Simulation summary

monoclinic Pt3PdGeSi3 (space group Pm, no. 6), +2% uniaxial strain along [010] / DFT (r2SCAN) / electronic density of states near the Fermi level (within about 0.2 eV) 0.229 states/eV per atom / total energy per atom referenced to zero strain 2.764 meV per atom / σ_uniaxial (tensile > 0) 2.939 GPa
tetragonal Li2CdSrH6 (space group P4/mmm, no. 123) / rSCAN / electronic density of states near the Fermi level (within about 0.2 eV) 0.051 states/eV per atom
tetragonal Ti2Ru3Al3 (space group P-4m2, no. 115), -1.6% biaxial strain in the (100) plane / DFT (r2SCAN) / electronic density of states near the Fermi level (within about 0.2 eV) 0.489 states/eV per atom
In2CO (space group P4/mmm) / DFT (PBEsol) (remark: doubtful) / electronic density of states near the Fermi level (within about 0.2 eV) 0.160 states/eV per atom
orthorhombic InBi (space group Immm, no. 71) / DFT (r2SCAN) / electronic density of states near the Fermi level (within about 0.2 eV) 0.401 states/eV per atom / ⟨vF⟩ 12.45 10⁵ m/s
orthorhombic ordered Hf0.5Ti0.5Si (space group Pmn21, no. 31), +2% uniaxial strain along [100] / DFT (PBEsol) / electronic density of states near the Fermi level (within about 0.2 eV) 0.265 states/eV per atom / total energy per atom referenced to zero strain 3.855 meV per atom / σ_uniaxial (tensile > 0) 4.068 GPa
CdPbSe2 (space group P4mm) / rev-vdW-DF2 / electronic density of states near the Fermi level (within about 0.2 eV) 0.174 states/eV per atom / ⟨vF⟩ 5.355 10⁵ m/s
cubic ordered Ta0.5Nb0.5W (space group F-43m, no. 216), at 12 GPa / DFT (PBE) / electronic density of states near the Fermi level (within about 0.2 eV) 0.638 states/eV per atom / ⟨vF⟩ 7.340 10⁵ m/s
tetragonal Na4MnN2S (space group P4/mmm, no. 123), at 4.5 GPa / DFT (PBEsol) / electronic density of states near the Fermi level (within about 0.2 eV) 0.214 states/eV per atom
orthorhombic HfNiSi4 (space group Amm2, no. 38), at 4 GPa / r2SCAN+rVV10 / electronic density of states near the Fermi level (within about 0.2 eV) 0.487 states/eV per atom
trigonal TiSnTe (space group P3m1, no. 156) / WC / electronic density of states near the Fermi level (within about 0.2 eV) 0.621 states/eV per atom / ⟨vF⟩ 4.312 10⁵ m/s
AgAuB2C2 (space group P-3m1) / rev-vdW-DF2 / electronic density of states near the Fermi level (within about 0.2 eV) 0.234 states/eV per atom
TaHf2C3 (space group P-3m1), on the lattice of TaNb2C3 / MS2 / electronic density of states near the Fermi level (within about 0.2 eV) 0.210 states/eV per atom
NiTi2 (space group Fm-3m) / WC / electronic density of states near the Fermi level (within about 0.2 eV) 1.738 states/eV per atom
Co2AlSi2 (space group P-3m1) / DFT (PBEsol) / electronic density of states near the Fermi level (within about 0.2 eV) 0.289 states/eV per atom
orthorhombic Pd4Ni2Ge3 (space group Amm2, no. 38) / DFT (LDA) / electronic density of states near the Fermi level (within about 0.2 eV) 0.350 states/eV per atom
Al, +2% uniaxial strain along [111] / DFT (PBE) / electronic density of states near the Fermi level (within about 0.2 eV) 0.399 states/eV per atom / ⟨vF⟩ 15.19 10⁵ m/s / total energy per atom referenced to zero strain 1.247 meV per atom / σ_uniaxial (tensile > 0) 2.007 GPa
Ru2PtNi (space group P4/mmm) / DFT (PBE) / electronic density of states near the Fermi level (within about 0.2 eV) 1.646 states/eV per atom / ⟨vF⟩ 3.025 10⁵ m/s
TiNb2TaC4 (space group P2/m), +3.6% uniaxial strain along [010] / LDA (VWN) / electronic density of states near the Fermi level (within about 0.2 eV) 0.360 states/eV per atom
monoclinic W3HfSi5 (space group Cm, no. 8) / optB88-vdW / electronic density of states near the Fermi level (within about 0.2 eV) 0.351 states/eV per atom
orthorhombic PdNiGe2 (space group Pmn21, no. 31), +1% uniaxial strain along [010] / DFT (PBE) / electronic density of states near the Fermi level (within about 0.2 eV) 0.286 states/eV per atom
PdCoSi2 (space group P21/m) / DFT (PBE) / electronic density of states near the Fermi level (within about 0.2 eV) 0.324 states/eV per atom
TaMo3N4 (space group R-3m), at 1.5 GPa / DFT (r2SCAN) / electronic density of states near the Fermi level (within about 0.2 eV) 0.607 states/eV per atom
monoclinic Ru3Ir2Co (space group C2/m, no. 12) / DFT (PBEsol) / electronic density of states near the Fermi level (within about 0.2 eV) 1.040 states/eV per atom / spin polarization around the Fermi energy -0.03 % / highest spin moment of any atom 0.545 Bohr magnetons